According to r²SCAN on r²SCAN+rVV10 geometries, a surface Rh atom (bonded to 9 Rh, and to Co of the adsorbate; level with the adsorbate-free surface's top heavy atom) beside intact adsorbed CoCp2 on uncovered (111) face of rhodium (adsorbed at a surface density of 1.01 × 10¹⁴ per cm²) (remark: partly dissociated, with a bond stretched by over 18%; includes a rearrangement of the slab) has a Bader charge of Rh (ground state) of -0.13 e, a Bader charge of Rh (with the core hole, counting its charge) of -0.24 e, a local spin moment of Rh (ground state) of -0.11 μB and a local spin moment of Rh (with the core hole) of -0.04 μB.